Calculated properties

| compound | space group | case | functional | result |
|---|---|---|---|---|
| NiVTeS3 | P-1 | - | r²SCAN+rVV10 | density 4.99 g/cm³; energy above competing phases 78 meV/atom; cohesive energy 4.25 eV/atom; states at Fermi level 0.24 per eV per atom |
| NiCoO3 | R3c | - | r²SCAN+U+rVV10 | formation energy -1.05 eV/atom |
| Mo3Cr | P4/nmm | (101) surface | DFT (r2SCAN) | surface energy 3.10 J/m2 |
| LaTeSO6 | C2/m | - | r²SCAN+rVV10 | calculated least direct gap 2.58 eV |
| Sr2BeSi2O7(110) slab | P-421m | - | DFT (r2SCAN) | surface energy 1.19 J/m2 |
| Au5Se2 | P21/m | treated as non-magnetic | r²SCAN+rVV10 | volume 20.8 Å³/atom |
| NbFeNiAs | Cmcm | - | r²SCAN+rVV10 | calculated band gap 0.00 eV |
| Sr2Sb | I4/mmm | - | r²SCAN+rVV10 | calculated band gap 0.00 eV |
| MgCo2O3 | Cmc21 | - | hybrid DFT (HSE06) | calculated least direct gap 2.97 eV; density 4.42 g/cm³ |
| CoPd5Ge2Si(140) slab | Amm2 | - | DFT (r2SCAN) | surface energy 1.41 J/m2 |
| Hf2Zr2CrFeAl6 | P-3m1 | - | DFT (r2SCAN) | volume 17.1 Å³/atom |
| V2P | Amm2 | (102) surface | DFT (r2SCAN) | surface energy 1.89 J/m2 |